NH2NH on F/Mo(110) at an F precoverage of 7.1 atoms/nm², slab area 1.12 × 10⁻¹⁴ cm² per cell / optB88-vdW//rev-vdW-DF2 (remark: the same calculation in rev-vdW-DF2 missed its lab check on clean surfaces; the layer rearranges into a higher form than its reference, and a lower one may exist) / E_form using NH3 gas and H2 gas as references -0.13 eV / shift in adsorption energy vs. the clean surface (positive if weaker) 0.27 eV
interstitial O in amorphous InGaZnO4 of low density (4.75 g/cm³), at a site where it rests at charge 0 as a peroxide ion, with O bonded to Ga at 1.94 Å, Zn at 2.21 Å, and O bonded to Ga at 2.05 Å, In at 2.21 Å, Fermi level at the conduction band minimum, against ½O2 / HSE06 (remark: a learned potential made the glass; not checked against measurements, and a related check on crystals missed; one site in one model) / formation energy at charge 0 0.81 eV
BN(C(CH3)(NCH3))(CH3) adsorbate on the Ru(10-11) slab / optB88-vdW//rev-vdW-DF2 (remark: the same calculation in rev-vdW-DF2 missed its lab check) / formation energy w.r.t. BH3(g) + NH3(g) + CH4(g) + H2(g) -0.09 eV